Simulation summary

cadmium diphosphate (P-1) was studied in r2SCAN+rVV10, where its compression modulus equals 75 GPa.

the Nd-Cu-Be compound NdCu4Be (P-6m2) was studied in r2SCAN meta-GGA, where its superconducting gap variation across the Fermi surface (r2SCAN, SOC-corrected where applicable) equals 42 %, its clean-limit λ_L (r2SCAN, SOC-corrected where applicable) equals 46 nm, its ξ_clean (r²SCAN, incl. spin-orbit coupling correction, if any) equals 234 nm, its λ_ep⟨(ħω)²⟩ equals 223 meV² and its logarithmic average phonon frequency ω_log in r2SCAN, including any spin-orbit correction equals 13.1 meV.

Within HSE06 hybrid DFT, lithium magnesium hydride (Li2MgH4) (Cmmm) is found to have a calculated lowest direct bandgap of 5.06 eV.

the Ti-Nb-In compound Ti4NbIn3 (P4/mmm) was studied in r2SCAN meta-GGA, where its theoretical density equals 7.07 g/cm3, its signed distance to the hull of all other phases (positive above) equals 20 meV atom⁻¹ and its density of states at the Fermi level equals 0.43 per eV per atom.

Within r2SCAN+rVV10, potassium cadmium tin oxide (K2CdSnO4) (C2) is found to have a shear modulus μ of 19 GPa and an E-modulus of 49 GPa.

Ge5Te6 (R-3) was studied in HSE06 hybrid DFT, where its net magnetic moment μ equals 0.00 μB per atom.

neodymium nickel silicide (NdNiSi2) (Cmcm) was studied in r2SCAN meta-GGA (remark: 4f levels left out), where its calculated E_g equals 0.00 eV.

Within r2SCAN meta-GGA, InZnGeAs3(001) (C222) is found to have a specific surface energy of 0.64 J/m2.

Within r2SCAN meta-GGA, the (010) surface of Y3GaS2 (Immm) is found to have an E_vac − E_F of 3.27 eV.

Within r2SCAN+U, magnesium titanium oxide (MgTi2O4) (I4_1/a) is found to have a ΔH_f of -3.13 eV atom⁻¹.

When CuGaS2 (I-42d) is measured, the band gap is 2.53 eV. chalcopyrite copper thiogallate was studied in DD-r2SCANH with spin-orbit coupling, where its calculated E_g equals 2.23 eV.

hafnium zirconium carbide (HfZr2C2) (C2/m) was studied in r2SCAN, Reuss's bound at 300 K, where its Reuss bulk modulus K_R at 300 K (r2SCAN) equals 163.2 GPa.

Within r2SCAN+rVV10, cadmium germanium diphosphide chalcopyrite(211) is found to have a specific surface energy of 0.95 J/m2.

The (121) surface of BaAuSn (Imm2) was studied in r2SCAN meta-GGA (remark: perhaps lowered by a distortion), where its specific surface energy equals 0.55 J/m2.

Within the Boltzmann equation for a metal (r2SCAN, scaled by Ziman's formula, with PBEsol's spin-orbit correction), the Ta-Mo compound Ta5Mo3 (P4/mmm) is found to have a Ziman resistivity ρ_e-ph at T = 77 K (r²SCAN plus SOC correction, if any) of 1.90 uOhm cm.

ψ-In2Au3(0001) was studied in r2SCAN+rVV10, where its E_vac − E_F equals 4.33 eV.

palladium indium arsenide (Pd7InAs2) (I4/mmm) was studied in isotropic Eliashberg theory in r2SCAN, where its T_c from the isotropic Eliashberg equations using r2SCAN with any SOC correction applied equals 0.0 K.

Within r2SCAN meta-GGA, the Mg-Ni-Pt compound Mg5NiPt6 (Immm) is found to have a ΔH_f of -0.77 eV atom⁻¹.

α-ditantalum carbide was studied in r2SCAN with the coupling to phonons, where its Sommerfeld constant γ from r2SCAN equals 1.76 mJ/(mol K²).

lutetium zinc gallium oxide (LuZnGaO4) (R3m) was studied in r2SCAN0, where its total (electronic + ionic) dielectric constant equals 11.4.

Within r2SCAN meta-GGA, lanthanum rhodium iodide (LaRhI) (P-3m1) is found to have an atomic volume of 32.7 Å³/atom.

Within r2SCAN meta-GGA, Mn2Ga3 (I4/mmm) is found to have a calculated E_g of 0.00 eV.

Within HSE06 hybrid DFT, CaSc2O4 (Pmmn) is found to have a lattice contribution to the thermal conductivity at 300 K, maximum over all directions (Boltzmann transport, HSE06) of 7.42 W m-1 K-1.

copper beryllium gallium selenide (CuBe2GaSe4) (I-42m) (temperature: 300, mass of: Be, mass: 65.4) was studied in Boltzmann equation in r2SCAN, with Be's mass set to 65.4, where its coherence fraction κ_C/(κ_P + κ_C) at 300 K from r2SCAN BTE calculations with one element's mass modified equals 1.17 %, its four-phonon contribution to the total scattering rate of heat-carrying phonons at 300 K with one element's mass modified (BTE, r2SCAN) equals 9.3 %, its phonon MFP at 50% κ_L accumulation at 300 K from the r2SCAN BTE with the atomic mass of one element modified equals 115.6 nm, its lattice thermal conductivity along the a axis at 300 K from the Boltzmann transport equation in r2SCAN with the atomic mass of one element changed equals 13.42 W m-1 K-1, its κ_L along b at 300 K (r2SCAN, phonon BTE, modified mass for one element) equals 13.42 W m-1 K-1 and its lattice thermal conductivity along the c axis at 300 K (BTE, r2SCAN, one element's mass modified) equals 12.44 W m-1 K-1.